DFT results

An O atom (bonded to H and C, and to Pd of the surface) of intact adsorbed iPrOH on adsorbate-free Pd(111) (surface concentration Γ = 0.95 nm⁻²) was studied in r²SCAN ΔSCF on r²SCAN+rVV10 geometries, where its O 1s core-level binding energy (CLBE, Fermi-level reference, aligned to one measured peak) equals 532.35 eV.
Within LAK with a full core hole on r²SCAN geometries, an O atom (neighbours Ga at 1.85 Å (which has 4 O), Ga at 1.87 Å (4 O), In at 2.05 Å (5 O)) in non-crystalline In–Ga–Zn oxide with [In]:[Ga]:[Zn] = 2:2:1 (defect-free quenched configuration #8, spectral broadening 1 eV, measured ZnO peak used as the energy calibration standard) (remark: such values missed their lab check; a learned potential made the glass) is found to have an O K-edge onset energy (σ = 0.25 Mb) of 532.15 eV, a centroid energy of the O K-edge absorption spectrum between 528 and 548 eV of 539.16 eV, an energy position of peak 1 of 3 in the O K-edge X-ray absorption near-edge structure of 533.9 eV, an energy position of oxygen K-edge XANES peak 2 of 3 of 537.4 eV and a photon energy at the 3rd of 3 O K-edge absorption maxima of 547.0 eV.
The band of the antisymmetric Mo-O stretch of O bonded to two Hf and Mo (mixed with the skeletal bend at Hf bonded to seven O; skeletal bend at Mo bonded to five O; the higher in wavenumber of 2 such; one mode per cell) at the reacting site after the step O-H* + O-MoO2Cl* → (O)2MoO2* + HCl (earlier: MoO2Cl2 binds at O-H and loses Cl as HCl) on OH-terminated monoclinic HfO₂(001) (7.6 bridging OH nm⁻²) (1.1 nm² supercell) was studied in GGA-PBEsol (remark: not checked against measurements; the product may have lower forms; less sure, as it couples to atoms that were held), where its out-of-plane IR intensity per cell equals 6.3 km/mol.
Within LDA, a bilayer of ZrSSe (Se-Zr-S from the bottom) on GaSe in AbbA AbC stacking (sites lettered from the bottom, anions in capitals, strained to a common lattice) (remark: not checked against measurements) is found to have an interlayer sliding energy relative to the AbbA BcA registry of 73.33 meV per unit cell, an interlayer spacing d (between the facing atomic planes) of 3.624 Å and an electrostatic potential difference (vacuum above minus vacuum below) of -144.0 mV.